Compound, System, Theory, Closest O-Si approach in the cell [Å], Closest Si-Si approach in the cell [Å]
disilicon dinitride oxide (Si2N2O), "Si PKA, sinoite structure, c < b < a, PKA bonded to 3 N and 1 O, 200-atom cell, 0 K, recoil along [-0.32 1 -0.84], 36° from the nearest bond direction, impact parameter 1.0 Å to the O atom 3.6 Å ahead, single trajectory at E_PKA = 61.6 eV", r2SCAN molecular dynamics, 1.38, 1.74